First-principles data

Compound  Symmetry  Case  Method  Displacement of the Ba atom from the lattice site (charge +1) [Å]
GaInZnO4  R3m  Ga-site Ba (BaGa)  DD-RSH-CAM  0.34